Calculated properties

- Rh2TlAl [P4/mmm]: r2SCAN formation energy from the elements -0.51 eV per atom
- Mg2TiO4 (magnesium orthotitanate) [P2/c], (110) face: r2SCAN (remark: may be polar) surface energy 1.39 J/m2
- ilmenite-type calcium stannate, (01-12) face: r2SCAN surface energy 1.14 J/m2
- TiNa2O3 [Cmc21]: r2SCAN bulk modulus 45 GPa
- zircon-type lutetium arsenate: r2SCAN bulk modulus 151 GPa
- Sn2Cu4Cs [R-3m]: r2SCAN+rVV10 Wulff-averaged surface energy 0.63 J/m2, Wulff area fraction of the main facet family 44 %, flatness of the equilibrium crystal habit 1.77, elongation of the Wulff shape 1, Wulff shape sphericity Ψ 0.87, formation energy of a 5 nm nanoparticle 0.065 eV per atom
- CaSiN2 (calcium silicon nitride) [I-42d]: an estimate of Ce³⁺'s light (r2SCAN+U ΔSCF and a learned potential's force constants) estimated Ce³⁺ Stokes shift 0.19 eV, estimated bandwidth of each component of the Ce³⁺ emission doublet at 300 K 174 meV
- GaMnLa3Se7 [P63]: HSE06 theoretical E_gap 2.63 eV
- Ga2Pd2Ca [I4/mmm]: r2SCAN mean atomic volume 18.7 Å^3/atom
- Zr2N2Te [P-3m1]: r2SCAN+rVV10 shear elastic modulus 74 GPa, E-modulus 191 GPa
- Ba3KSbTe2 [Cc], (100) face: r2SCAN+rVV10 (remark: perhaps lowered by a distortion) surface energy 0.56 J/m2
- BaLiAs [P63/mmc]: r2SCAN shear elastic modulus 29 GPa, E-modulus 70 GPa
- NbSr2O4 [I4/mmm], (110) face: r2SCAN+rVV10 work function φ 3.09 eV
- V11RhTm6K12Rb6O48 [P31m]: HSE06 (remark: 4f levels left out) theoretical E_gap 2.97 eV
- InPb5Cs6Br18 [P1], (01-1) face: r2SCAN+rVV10 (remark: perhaps lowered by a distortion) surface energy 0.24 J/m2
- Pd13Si2 [P-1], (023) surface: r2SCAN surface energy 1.43 J/m2
- MgLu2O4 [Fd-3m], (100) face: r2SCAN surface energy 1.25 J/m2
- Y4Pt2BrCl [P4/mmm]: PBEsol net spin moment 0.00 μB per atom
- Cs2HgSiTe4 [P2/c]: r2SCAN+rVV10 volumetric mass density 5.12 g/cm³, energy relative to competing phases 18 meV/atom, atomisation energy per atom 2.81 eV per atom
- TiVW2 [Fm-3m]: r2SCAN volumetric mass density 12.50 g/cm³, atomisation energy per atom 6.33 eV per atom, DOS(EF) 0.761 per eV per atom
- LiGeVO4 [Imma]: r2SCAN+U mean atomic volume 9.7 Å^3/atom
- As4S3 (tetraarsenic trisulfide) [Pnma]: HSE06+D3 theoretical direct gap Eg^dir 2.52 eV, volumetric mass density 3.86 g/cm³, energy relative to competing phases 39 meV/atom [experiment: density = 3.58 g/cm³ (dimorphite, measured density)]
- In3NaP2Te2 [P-4m2], face: (0 0 1): a learned potential, on slabs that it relaxed and DFT didn't area-weighted surface energy of the Wulff shape (MLIP-relaxed slabs, no DFT relaxation) 0.43 J/m2, percentage area of the dominant form in the equilibrium habit, from slabs optimised with a machine-learned interatomic potential and not DFT 53 %, flatness of the equilibrium crystal shape from slabs relaxed with a machine-learning potential rather than DFT 2.42, equilibrium morphology elongation (slabs optimised with an ML potential, not with DFT) 1, Wulff particle sphericity Ψ (surface slabs relaxed by a machine-learning force field, not DFT) 0.81, proportion of the equilibrium habit covered by {001} faces, based on MLP-relaxed slabs without DFT re-relaxation 53 %
- AuBaGe [P63/mmc]: r2SCAN mean atomic volume 28.2 Å^3/atom